* trigonal TaMo<sub>2</sub>SiC<sub>4</sub> (space group P3m1): DFT (PBEsol) bulk modulus 224 GPa
* tetragonal ordered InAs<sub>0.8</sub>Sb<sub>0.2</sub> (space group I-4): PET-OMat-S (machine-learned potential) bulk modulus 46 GPa
* trigonal InSbCl<sub>6</sub> (space group P312): vdW-DF-cx bulk modulus 11 GPa
* NaIrF6 (space group R-3): DFT (PBEsol) (remark: doubtful: it relaxed to a cell whose proportions differ from the given one's by over 8%) bulk modulus 5 GPa